Crystal & Case & Theory & Remark & ΔIP vs. bare film (bulk VBM reference, mean of both surfaces) [eV] \\
\hline
polar o-phase (Pca21) Hf$_{0.5}$Zr$_{0.5}$O$_2$ (010) film with 6 layers of metal ions and vacuum on both sides & polar axis c, Hf and Zr in alternate planes, with 1 × (O replaced by NH) on each face per 27 Å² cell & r²SCAN+rVV10 & not checked against measurements; the bare film is only metastable; sensitive to the arrangement of H & -0.84 \\
polar o-phase (Pca21) HfO$_2$ (011) film with 8 layers of metal ions and vacuum on both sides & polar axis c, with 4 H2O taken up on each face and 1 × (H⁺ taken off on the positive face and H⁺ added on the negative face) per 37 Å² cell & one-shot HSE06 on r²SCAN+rVV10 orbitals and geometries & not checked against measurements; the bare film is only metastable; some molecules are loosely bound and turn easily; sensitive to the arrangement of H & 0.35 \\
a free-standing (110) film of 8 cation layers cut from cubic (fluorite, Fm-3m) CeO2 & with 2 HCl taken up on each face per 42 Å² cell & one-shot HSE06 on r²SCAN+rVV10 orbitals and geometries & not checked against measurements; sensitive to the arrangement of H & 2.21 \\
free-standing (0001) film of hexagonal La$_2$O$_3$, space group P-3m1, 4 cation layers thick & indexed on a 3.9 × 3.9 × 6.1 Å cell, 2×2 cell, with 1 H2O taken up on each face per 53 Å² cell & one-shot HSE06 on r²SCAN+rVV10 orbitals and geometries & not checked against measurements; it may have no barrier to the lower form; sensitive to the arrangement of H; only metastable & -0.61 \\